Simulation summary

formula & space group & case & theory & result & observed \\
\hline
TaCoSi & Pnma & - & r2SCAN & shear modulus G 150 GPa; Young's modulus 377 GPa & - \\
Sr2RhH5 & I4mm & - & r2SCAN & average volume per atom 13.8 Å^3/atom & - \\
baddeleyite (ZrO$_{2}$) & - & - & r²SCANh & formation energy -3.78 eV per atom & formation enthalpy -1097.5 kJ/mol (α, 298 K) \\
Al$_{3}$Ni$_{2}$Pa & P6/mmm & - & r2SCAN & mass density 7.67 g/cm^3; decomposition energy ΔE$_{d}$ (compound minus competing phases) -43 meV atom⁻¹; E$_{coh}$ per atom 5.01 eV per atom; DOS(E$_{F}$) 0.48 per eV per atom & - \\
cristobalite-type BPO$_{4}$ & I-4 & - & the Bethe-Salpeter equation (on r²SCAN's bands) & S$_{1}$ exciton binding energy (BSE) 1.386 eV; E(first bright exciton) − E(S$_{1}$) 676 meV; exciton singlet–triplet splitting 457.4 meV & - \\
K$_{3}$OI & Pm-3m & - & r²SCAN+rVV10 & net magnetization 0.00 μ_B/atom & - \\
Cu$_{2}$CaF$_{8}$ & I422 & - & r2SCAN & net magnetization 0.00 μ_B/atom & - \\
Sn$_{2}$Rb$_{2}$BrF$_{5}$ & Cm & - & HSE06 & calculated bandgap energy 4.73 eV & - \\
MnCa$_{2}$O$_{3}$ & C2/m & - & r²SCAN+U & average sound velocity v$_{m}$ 4.74 km s⁻¹; max. P-wave velocity V$_{P}$ over all directions 7.69 km s⁻¹; lowest elastic wave velocity along any direction 3.94 km s⁻¹; polycrystalline specific acoustic impedance ρv_L 29.8 MRayl; Cahill minimum thermal conductivity κ$_{min}$ at 300 K 1.29 W/m·K & - \\
VCrLiF$_{6}$ & P-31c & - & r²SCAN+U & average volume per atom 10.8 Å^3/atom & - \\
HfCoBi$_{2}$O$_{6}$ & Pc & - & r²SCAN+U & average volume per atom 13.3 Å^3/atom & - \\
Sr$_{2}$SiO$_{4}$ & Fddd & non-spin-polarized & r2SCAN & average volume per atom 15.1 Å^3/atom & - \\